Computed values

compound	symmetry	system	method	remark	result
AlCoRhRu	P3m1, trigonal	neutral aluminum-on-ruthenium antisite, 36 atoms/cell	PBEsol	doubtful	net spin moment of the cell 18.89 μB
NaH	Fm-3m, cubic	neutral vacant hydrogen site, 54 atoms/cell	LDA	-	net spin moment of the cell 1 μB; largest spin moment on one atom 0.017 μB
LiF2H	P63/mmc, hexagonal	neutral hydrogen interstitial, 32 atoms/cell	BLYP	-	net spin moment of the cell 1 μB; largest spin moment on one atom 0.593 μB
IrK2F6	P-3m1, trigonal	neutral helium interstitial defect, 27 atoms/cell	SOGGA	-	net spin moment of the cell 3 μB; largest spin moment on one atom 0.715 μB
tetragonal GeO2	-	iridium on the germanium site, 1/16 substitution	PBEsol	-	net spin moment of the cell 1 μB; largest spin moment on one atom 0.486 μB
Pt3CoCa2Si4	P-4m2, tetragonal	neutral cobalt-on-platinum antisite (5-fold site), 30 atoms/cell	SOGGA	doubtful	net spin moment of the cell 1.697 μB
NbLi3O4	I-43m, cubic	iron on the niobium site, 1/4 substitution	v2-sregTM	-	net spin moment of the cell 3 μB; largest spin moment on one atom 2.205 μB
CrCaP2O7	P-1, triclinic	neutral vacant oxygen site (site 1 of 7), 44 atoms/cell	rMS-RPBEl	not the ground state	net spin moment of the cell 16 μB; largest spin moment on one atom 3.733 μB
KCsSeF6	P312, trigonal	neutral lithium interstitial defect, 27 atoms/cell	PBEsol	-	net spin moment of the cell 1 μB; largest spin moment on one atom 0.088 μB
SnLa2SrO6	R3, rhombohedral	cerium on the lanthanum site (site 2 of 2), 1/8 substitution	PBEsol+SOC	doubtful: the moment doesn't fit the electron count, so bands are partly filled on this k-mesh	net spin moment of the cell 0.872 μB; largest spin moment on one atom 0.841 μB; largest orbital moment on one atom, in size 0.588 μB
orthorhombic CuGeO3	-	tellurium on the germanium site, 1/6 substitution	MS-PBEl	not the ground state	net spin moment of the cell 3.909 μB; largest spin moment on one atom 0.665 μB
Ruddlesden-Popper ZrBa2O4	-	silver on the zirconium site, 1/5 substitution	r2SCAN+rVV10	-	net spin moment of the cell 1 μB; largest spin moment on one atom 0.370 μB
Np2Na6O7N	P1, triclinic	two widely spaced dopants	r2SCAN	-	net spin moment of the cell 6 μB; largest spin moment on one atom 1.999 μB
ZrBaGeO5	C2/c, monoclinic	antimony on the germanium site, 1/4 substitution	r2SCAN+rVV10	-	net spin moment of the cell 1 μB; largest spin moment on one atom 0.201 μB
Sb2Se2Te	R3m, rhombohedral	rhenium on the antimony site (next to 6 Se), 25% Re doping	PBEsol	doubtful	net spin moment of the cell 0.105 μB; largest spin moment on one atom 0.096 μB
VTiHf3N5	R3m, rhombohedral	neutral vanadium-on-titanium antisite, 40 atoms/cell	HSE06	doubtful: the cells may be in different spin or electronic states, so their differences needn't come from the stated change	net spin moment of the cell 8.191 μB; largest spin moment on one atom 1.852 μB
AgSe2O5	P-1, triclinic	copper on the silver site, 1/4 substitution	rVV10	-	net spin moment of the cell 0.000 μB
wurtz-stannite CdAg2GeS4	-	bismuth on the germanium site, 1/4 substitution	LDA	-	net spin moment of the cell 0.911 μB; largest spin moment on one atom 0.093 μB
tialite (TiAl2O5)	-	manganese on the titanium site, 1/6 substitution	OFR2	-	net spin moment of the cell 3 μB; largest spin moment on one atom 2.648 μB
ScYN2	R3m, rhombohedral	silicon on the nitrogen site (site 8 of 8), 1/24 substitution	PBEsol	doubtful: it relaxed to a cell whose proportions differ from the given one's by over 8%	net spin moment of the cell 0.781 μB; largest spin moment on one atom 0.236 μB
CdAs2	I4122, tetragonal	indium on the arsenic site, 1/16 substitution	PBEsol	doubtful	net spin moment of the cell 0.238 μB; largest spin moment on one atom 0.024 μB
Co6Ir	P-6m2, hexagonal	iron on the iridium site, 16.7% Fe doping	r2SCAN	doubtful: differences from other cells or methods may come from unequal k-meshes, smearings or other settings	net spin moment of the cell 69.58 μB
In2Ba3O5Cl2	I4/mmm, tetragonal	neutral vacant chlorine site, 24 atoms/cell	HSE06	doubtful	net spin moment of the cell 0.500 μB; largest spin moment on one atom 0.037 μB
VB2F8	C2/m, monoclinic	neutral fluorine interstitial, 33 atoms/cell	rVV10	-	net spin moment of the cell 8 μB; largest spin moment on one atom 2.358 μB